DFT results

Calculations on orthorhombic VNbTi2O8 (Immm, no. 71) with SCAN (remark: doubtful: it includes the strain energy of another functional's geometry) yield an E_form of -3.1 eV atom⁻¹.
Calculations on ZrMoN2 (P-6) with PET-OMat-S (machine-learned potential) yield an E_form of -1.0 eV atom⁻¹.